Relaxed structures from a DFT study of Na on Al's site in AlN (P63mc)

They can include metastable forms, forms that only their symmetry keeps from distorting, and reference structures, such as a clean host or a free molecule. Many lattices were held, and may come from another functional. Learned potentials proposed many of the starting structures, and made any amorphous part.

A supercell with the defect (79 Al, 80 N and 1 Na atoms, charge +2), relaxed in HSE06:
160
Lattice="-12.4285 0 0 6.2142 -5.3817 9.9579 -1.5536 13.4542 0" pbc="T T T"
Al -9.303 1.811 0.006
Al -6.216 1.793 0.006
Al -3.124 1.812 0.001
Al -10.864 4.462 0.003
Al -7.765 4.485 0.007
Al -4.676 4.463 0.005
Al -12.408 7.073 0.024
Al -3.129 7.073 0.024
Al -9.312 7.167 0.001
Al -6.225 7.169 0.003
Al -10.782 9.898 0.026
Al -7.768 9.873 0
Al -4.753 9.9 0.027
Al -12.351 12.63 0.026
Al -9.308 12.566 0
Al -6.228 12.569 0
Al -3.185 12.631 0.027
N -10.871 -0.896 1.902
N -7.771 -0.903 1.896
N -4.658 -0.901 1.897
N -1.558 -0.895 1.903
N -9.319 1.795 1.905
N -6.214 1.792 1.906
N -3.108 1.794 1.896
N -0.002 1.79 1.896
N -10.873 4.479 1.904
N -7.767 4.485 1.912
N -4.664 4.48 1.905
N -1.554 4.488 1.895
N -9.321 7.177 1.904
N -6.215 7.178 1.904
N -3.106 7.17 1.901
N -0.002 7.17 1.901
N -10.873 9.869 1.902
N -7.768 9.869 1.895
N -4.662 9.87 1.903
N -1.554 9.865 2.192
Al -10.874 0.913 2.494
Al -7.766 0.893 2.485
Al -4.659 0.896 2.487
Al -1.559 0.915 2.498
Al -9.317 3.588 2.496
Al -6.217 3.583 2.495
Al -3.106 3.586 2.487
Al -0.003 3.585 2.485
Al -10.865 6.266 2.49
Al -7.768 6.276 2.494
Al -4.671 6.267 2.491
Al -1.554 6.268 2.507
Al -3.178 8.927 2.544
Al 0.071 8.927 2.543
Al -9.307 8.968 2.495
Al -6.228 8.969 2.496
Al -10.868 11.665 2.508
Al -7.767 11.664 2.492
Al -4.668 11.666 2.509
Al -1.555 11.744 2.543
N -9.324 -1.793 4.396
N -6.214 -1.794 4.388
N -3.105 -1.793 4.396
N -0.002 -1.788 4.416
N -7.768 0.888 4.381
N -4.655 0.892 4.384
N -1.554 0.895 4.391
N 1.548 0.892 4.386
N -9.32 3.588 4.409
N -6.216 3.588 4.409
N -3.103 3.585 4.382
N -0.005 3.584 4.382
N -7.768 6.28 4.408
N -4.654 6.283 4.382
N -1.554 6.279 4.396
N 1.546 6.283 4.381
N -9.323 8.978 4.386
N -6.213 8.978 4.386
N -3.114 8.966 4.417
N 0.005 8.966 4.416
Al -7.764 -0.9 4.981
Al -4.662 -0.898 4.98
Al -1.565 -0.888 4.999
Al 1.562 -0.892 4.996
Al -9.322 1.777 4.958
Al -6.212 1.775 4.955
Al -3.108 1.792 4.976
Al -0.003 1.793 4.978
Al -7.767 4.485 4.973
Al -4.647 4.487 4.956
Al -1.554 4.479 4.975
Al 1.539 4.488 4.956
Al -9.334 7.186 4.959
Al -6.202 7.186 4.96
Al -3.105 7.164 4.996
Al -0.003 7.164 4.996
Al -7.767 9.871 4.98
Al -4.67 9.876 4.996
Al -1.555 9.867 4.998
Al 1.562 9.876 4.996
N -6.214 -3.59 6.879
N -3.102 -3.584 6.885
N -0.001 -3.588 6.886
N 3.103 -3.584 6.885
N -7.768 -0.903 6.881
N -4.658 -0.905 6.878
N -1.553 -0.895 6.888
N 1.55 -0.902 6.885
N -6.212 1.77 6.853
N -3.107 1.793 6.878
N 0 1.794 6.878
N 3.105 1.771 6.855
N -7.768 4.485 6.946
N -4.643 4.494 6.853
N -1.554 4.487 6.873
N 1.536 4.495 6.854
N -9.34 7.188 6.854
N -6.196 7.188 6.855
N -3.105 7.176 6.888
N -0.002 7.177 6.887
Al -7.767 0.888 7.45
Al -6.175 3.563 7.362
Al 3.068 3.564 7.363
Al -7.768 6.327 7.363
Al -6.212 -1.795 7.465
Al -3.104 -1.791 7.473
Al -0.004 -1.795 7.475
Al 3.105 -1.791 7.47
Al -4.653 0.885 7.455
Al -1.553 0.897 7.471
Al 1.545 0.888 7.459
Al -3.098 3.585 7.451
Al -0.009 3.586 7.452
Al -4.656 6.281 7.454
Al -1.554 6.277 7.467
Al 1.549 6.282 7.454
Al -6.209 8.982 7.459
Al -3.106 8.972 7.473
Al -0.003 8.973 7.472
Al 3.102 8.982 7.457
N -5.934 3.424 9.262
N 2.827 3.425 9.262
N -7.768 6.613 9.261
N -4.649 -4.453 9.363
N -1.553 -4.485 9.374
N 1.552 -4.482 9.372
N 4.65 -4.453 9.36
N -6.212 -1.789 9.368
N -3.098 -1.791 9.372
N -0.007 -1.8 9.374
N 3.101 -1.785 9.37
N -4.641 0.874 9.362
N -1.553 0.894 9.372
N 1.532 0.875 9.364
N 4.66 0.898 9.363
N -3.086 3.579 9.358
N -0.021 3.58 9.359
N -4.662 6.278 9.366
N -1.553 6.277 9.368
N 1.555 6.28 9.367
Na 4.661 4.494 9.873
Al -6.215 -3.576 9.957
Al 4.66 -0.913 9.956
